DFT results

We ran r2SCAN+rVV10 on a Na-on-Al substitution (NaAl) in Al2SbAs (space group P-4m2) (ordered alloy) (remark: this charge state isn't settled) and found that its distance from the Na atom to its nearest neighbour, As (charge +1) is 2.66 Å and its displacement of the Na atom from the lattice site (charge +1) is 1.04 Å.